DFT results

TiN (titanium nitride) (space group Fm-3m, cubic), (100) cleavage through a layer of substitutional Ru on Ti sites, 1 Ru per 4 primitive 2D cells (2.79 nm⁻²), neutral cell, cleavage plane between layers 2.12 Å apart, both faces expose Ti and N
functional: RPBE on rescaled r2SCAN geometries
remark: not checked against measurements; may depend on the slab's thickness
segregation energy per Ru atom from the bulk to the relaxed fracture surface (negative for an embrittler): -0.46 eV
relative change in relaxed cleavage energy compared with the pristine crystal: -9.9 %
relaxed cleavage energy (sum over both faces): 1.842 J m-2